Simulation summary

Compound & System & Functional & Remark & Mean initial-state Zn 1s binding-energy shift (of the 8 bonded to 4 O, relative to the mean of all) [eV] & Mean initial-state Zn 1s binding-energy shift (of the 3 bonded to 5 O, relative to the mean of all) [eV] \\
\hline
amorphous mixed oxide of indium, gallium and zinc in the atomic proportions 4:1:1 & 12 Zn atoms, non-defective cell, melt-quench realization 7 & DFT (r2SCAN) & not checked against measurements; a learned potential made the glass & 0.04 & -0.26 \\